silicon (Si) (Fd-3m, No. 227), decohesion at a (111) layer of carbon atoms substituting for silicon, 1.95 C per nm² or 1 per 4 primitive cells of the plane, neutral cell, cut between atomic planes 2.36 Å apart, with C on the relaxed surface after cleaving; DFT-r2SCAN (remark: may depend on the slab's thickness; on a k-mesh that may miss the band edges); computed band gap E_g of the slab (surface states included) 0.39 eV